Calculated properties

## thermal ALD of Mo on Mo(110) from MoCp2Cl2, then O2, then NH3, doses: 10 Pa for 2 s then 100 Pa for 10 s then 100 Pa for 10 s, with 5 s purges
a mean-field microkinetic model on RPBE//rev-vdW-DF2 (worse than guessing on published processes) results
remark: this model missed its lab check; the precursor already loosens a ligand as it lands; the model has no sink for the precursor's carbon, so any that stays limits growth; saturation is unsure, as dense layers rebuild the surface; no growth of Mo, with solid C favoured; that may be false, as this functional puts deposition too far uphill
net number of Mo atoms deposited per unit area per cycle at 100 °C: 0.00 atoms/nm²